1. Hg$_{4}$CdZn$_{2}$STe$_{6}$ [Cm]: HSEsol calculated energy band gap 0.5 eV
2. zincblende aluminum nitride, aluminum-site hafnium, 3.7% Hf: r2SCAN+D3(BJ) (remark: doubtful) net spin magnetic moment per cell 0.333 μ_B, maximum local spin moment 0.020 μ_B
3. K2TlBr3 [Immm], (010) surface, 13.1 Å film: HSE06 mean nearest-neighbor separation 3.270 angstrom, slab thickness d between the centres of the outermost atoms 10.06 angstrom, smallest interatomic separation 3.196 angstrom
4. Y6ScInN8 [P2/m], neutral Sc interstitial, 32-atom cell, from the pure elements: PBEsol formation enthalpy 4.1 eV
5. Al$_{2}$ScY [P4/mmm]: WC DOS near E$_{F}$ (about ±0.4 eV) 0.514 states/eV per atom
6. AlCr$_{3}$ [Pm$\bar{3}$n], aluminum-site indium, 25% In: LDA DOS near E$_{F}$ (about ±0.4 eV) 0.693 states/eV per atom
7. La3AgO6 [P2/m], Se substituting for O (next to 4 La), 8.33% Se: r²SCAN length of lattice vector a 4.117 angstrom, b-axis length 5.890 angstrom, unit-cell edge length c 7.138 angstrom, average nearest-neighbor distance at the 4-coordinate dopant site 2.771 angstrom, atomic volume change ΔΩ/Ω$_{0}$ 8.195 %
8. Co5CuGa4 [P4/mmm]: MACE-MPA-0 (machine-learned potential) compression modulus 179 GPa
9. In$_{2}$ZnLaMg [I$\bar{4}$m2]: optB88-vdW DOS near E$_{F}$ (about ±0.4 eV) 0.386 states/eV per atom
10. NiPt$_{6}$Co$_{2}$ [Fmmm]: PBEsol average volume per atom 14 Å³ per atom
11. In2Al2AsSb3 [P3m1], neutral Sb-on-In antisite (next to 4 Sb), 32-atom cell, from the pure elements: PET-OMat-S (machine-learned potential) formation enthalpy 1.1 eV
12. Nb$_{2}$SnBaO$_{8}$ [C2/m]: PBEsol calculated lowest direct bandgap 4.302 eV
13. Co$_{3}$ZrHf$_{2}$ [P4/mmm]: r²SCAN (remark: doubtful) elastic constant C$_{44}$ 75.99 GPa, maximum local spin moment 1.454 μ_B, ν (Hill average) 0.270, polycrystalline longitudinal elastic wave velocity v$_{l}$ 4.821 km/s, shear sound speed (polycrystalline) 2.705 km/s, Debye characteristic temperature from elastic data 354.8 K
14. InCuSc [P6$_{3}$/mmc], (11$\bar{2}$0) surface, 6.7 Å film: r²SCAN γ$_{surf}$ 1.5 J/m²
15. CoAsS [Pmn21], O substituting for S, 1 in 8: r2SCAN+rVV10 DOS near E$_{F}$ (about ±0.4 eV) 0.076 states/eV per atom
16. InCu$_{2}$Ce [Fm$\bar{3}$m], (110) surface, 9.4 Å film: BEEF-vdW (remark: doubtful) WF 3.4 eV
17. InRh$_{2}$Ba [R$\bar{3}$m], (11$\bar{2}$0) surface, 4.6 Å film: PBEsol γ$_{surf}$ 1.0 J/m²
18. Ag$_{2}$RuSc$_{3}$ [P4/mmm], (110) surface, 6.9 Å film: PBEsol calculated energy band gap 0.0 eV
19. hexagonal ZrO [P-62m], Cu substituting for Zr (6-fold site), 1 in 18: PBEsol DOS near E$_{F}$ (about ±0.4 eV) 0.234 states/eV per atom
20. PtLaI [P$\bar{3}$m1], two-dimensional (2D) nanosheet, 2 layers: HSE06+D3 mean nearest-neighbor separation 2.990 angstrom, vertical distance between the top and bottom atoms 19.98 angstrom, mean layer spacing 11.74 angstrom
21. orthorhombic germanium selenide, germanium-site iron, 1 in 16: SOGGA11 (remark: doubtful: it includes the strain energy of another functional's geometry) energy of substitution 0.6 eV
22. Co$_{3}$Ta$_{2}$Si [P6$_{3}$/mmc], silicon-site antimony, 1 in 6: r2SCAN+SOC DOS near E$_{F}$ (about ±0.4 eV) 0.919 states/eV per atom
23. NbWB [Cmcm], (100) surface, 8.1 Å film: HSE06 calculated energy band gap 0.0 eV
24. InCdRbI$_{6}$ [P312]: r²SCAN elastic constant C$_{33}$ 9.74 GPa, elastic constant C$_{44}$ 4.91 GPa, ν (Hill average) 0.321, polycrystalline longitudinal elastic wave velocity v$_{l}$ 2.007 km/s, shear sound speed (polycrystalline) 1.031 km/s, Debye characteristic temperature from elastic data 95.91 K